r2SCAN run on AuAl2 (purple plague) (Fm-3m, #225), C at a vacancy of Au near Au on Al's site (remark: not checked against measurements) finished: ΔEf relative to substitutional C on the Al sublattice = -1.89 eV